{"compound": "gas-phase ligand-exchange reaction TiF₄ + SiH₂Cl₂ → TiClF₃ + SiH₂ClF", "method": "PBE0-D3(BJ)//ωB97X-D3(BJ)", "remark": "not checked against measurements", "ΔH of reaction at 298 K [kJ mol⁻¹]": -13.3}